DFT results

CaAu3Sb2 (space group Immm) was studied in r²SCAN, where its 5d orbital population per Au atom (occupied states) equals 9.7, its occupied Au 5d band centre relative to EF equals -4.80 eV, its 5s orbital population per Sb atom (occupied states) equals 1.8, its occupied Sb 5s band centre relative to EF equals -9.71 eV, its 5p orbital population per Sb atom (occupied states) equals 3.8 and its occupied Sb 5p band centre relative to EF equals -3.67 eV. K2SnCl4 (space group Cmmm) was studied in r2SCAN+rVV10, where its 3p orbital population per K atom (occupied states) equals 6.0, its barycentre of the filled part of the K 3p band referenced to the valence band edge Ev equals -12.52 eV, its 5s orbital population per Sn atom (occupied states) equals 1.9, its barycentre of the filled part of the Sn 5s band referenced to the valence band edge Ev equals -4.50 eV, its 5p orbital population per Sn atom (occupied states) equals 1.3 and its 3p orbital population per Cl atom (occupied states) equals 5.6. Within r2SCAN+rVV10, C12H14Cl2O4 (space group C2/c) is found to have a 3p orbital population per Cl atom (occupied states) of 5.0 and a barycentre of the filled part of the Cl 3p band referenced to the valence band edge Ev of -3.12 eV. Within r²SCAN, Pt12Zn3Ge (space group P4/mmm) is found to have a 4p orbital population per Ge atom (occupied states) of 2.6 and an occupied Ge 4p band centre relative to EF of -5.36 eV. YbRuIrGe2 (space group I-4m2) was studied in r²SCAN, where its 5d orbital population per Ir atom (occupied states) equals 8.1, its occupied Ir 5d band centre relative to EF equals -3.11 eV, its 4s orbital population per Ge atom (occupied states) equals 1.2, its occupied Ge 4s band centre relative to EF equals -9.61 eV, its 4p orbital population per Ge atom (occupied states) equals 2.8 and its occupied Ge 4p band centre relative to EF equals -3.91 eV. Gd3Mg3PtGe2 (space group P-62m) was studied in r²SCAN, where its 5d orbital population per Gd atom (occupied states) equals 2.3, its occupied Gd 5d band centre relative to EF equals -2.06 eV, its 4f orbital population per Gd atom (occupied states) equals 7.0, its occupied Gd 4f band centre relative to EF equals -5.38 eV, its 5d orbital population per Pt atom (occupied states) equals 9.2 and its occupied Pt 5d band centre relative to EF equals -3.29 eV. Within r²SCAN, BaSrPd2In4 (space group Amm2) is found to have a 5p orbital population per Ba atom (occupied states) of 5.9, an occupied Ba 5p band centre relative to EF of -13.85 eV, a 4d orbital population per Pd atom (occupied states) of 9.4, an occupied Pd 4d band centre relative to EF of -3.14 eV, a 5s orbital population per In atom (occupied states) of 1.3 and an occupied In 5s band centre relative to EF of -5.52 eV. Within r2SCAN+U, Mn4B2S6O25 (space group P-3) is found to have a 3d orbital population per Mn atom (occupied states) of 5.1, a barycentre of the filled part of the Mn 3d band referenced to the valence band edge Ev of -1.75 eV, a 2p orbital population per B atom (occupied states) of 1.1, a barycentre of the filled part of the B 2p band referenced to the valence band edge Ev of -7.88 eV, a 3p orbital population per S atom (occupied states) of 1.2 and a barycentre of the filled part of the S 3p band referenced to the valence band edge Ev of -7.16 eV. Within r²SCAN, monoclinic K3Co(CN)6 is found to have a 3p orbital population per K atom (occupied states) of 6.0, a barycentre of the filled part of the K 3p band referenced to the valence band edge Ev of -11.04 eV, a 3d orbital population per Co atom (occupied states) of 7.6, a barycentre of the filled part of the Co 3d band referenced to the valence band edge Ev of -1.53 eV, a 2p orbital population per C atom (occupied states) of 2.5 and a barycentre of the filled part of the C 2p band referenced to the valence band edge Ev of -2.74 eV. Ho4RhIn (space group F-43m) was studied in r²SCAN, where its 5d orbital population per Ho atom (occupied states) equals 2.0, its occupied Ho 5d band centre relative to EF equals -1.69 eV, its 4d orbital population per Rh atom (occupied states) equals 8.4, its occupied Rh 4d band centre relative to EF equals -2.78 eV, its 5s orbital population per In atom (occupied states) equals 1.1 and its occupied In 5s band centre relative to EF equals -5.85 eV. SrSiH6 (space group R-3m) was studied in r²SCAN, where its 3p orbital population per Si atom (occupied states) equals 2.7, its barycentre of the filled part of the Si 3p band referenced to the valence band edge Ev equals -3.96 eV, its 1s orbital population per H atom (occupied states) equals 1.3 and its barycentre of the filled part of the H 1s band referenced to the valence band edge Ev equals -2.71 eV. Within r²SCAN, Ba2Pd6BAs (space group R-3m) is found to have a 4s orbital population per As atom (occupied states) of 1.6, an occupied As 4s band centre relative to EF of -11.42 eV, a 4p orbital population per As atom (occupied states) of 4.1 and an occupied As 4p band centre relative to EF of -3.34 eV. Ba3PtIn2 (space group C2/c) was studied in r²SCAN, where its 5p orbital population per In atom (occupied states) equals 2.9 and its occupied In 5p band centre relative to EF equals -1.46 eV. La3Ni2Rh6Pt (space group R-3m) was studied in r²SCAN, where its 4d orbital population per Rh atom (occupied states) equals 8.3, its occupied Rh 4d band centre relative to EF equals -2.46 eV, its 5d orbital population per Pt atom (occupied states) equals 8.9 and its occupied Pt 5d band centre relative to EF equals -3.45 eV. Within r²SCAN, YbTcRhSi2 (space group I-4m2) is found to have a 4d orbital population per Rh atom (occupied states) of 8.4, an occupied Rh 4d band centre relative to EF of -3.01 eV, a 3p orbital population per Si atom (occupied states) of 2.7 and an occupied Si 3p band centre relative to EF of -3.51 eV. Within r2SCAN+U, KV6O11 (space group P21) is found to have a 3p orbital population per K atom (occupied states) of 6.0, a barycentre of the filled part of the K 3p band referenced to the valence band edge Ev of -12.95 eV, a 3d orbital population per V atom (occupied states) of 3.0, a barycentre of the filled part of the V 3d band referenced to the valence band edge Ev of -3.38 eV, a 2p orbital population per O atom (occupied states) of 4.9 and a barycentre of the filled part of the O 2p band referenced to the valence band edge Ev of -4.56 eV.